We ran LDA on Nb3Au5 (#229) (remark: doubtful: the cell is unstable against strain in DFT) and found that its elastic modulus C11 is 165.2 GPa, its elastic modulus C12 is 223.1 GPa and its elastic modulus C44 is 68.93 GPa.
When AgCuAl2 (P3m1) is calculated with PBEsol, the electrical resistivity at 300 K is 9.3 uOhm cm.
When zinc-blende BeTe ([111] axis strained uniaxially by -2%) is calculated with PW91, the harmonic mean of the directional hole effective masses is 0.290 m_e, the ΔE vs. the undeformed cell is 3.374 meV per atom and the tension-positive uniaxial stress is -2.356 GPa.
We ran PBEsol on ordered Hf0.75Zr0.25NiSn (#215) and found that its me* is 0.51 m_e.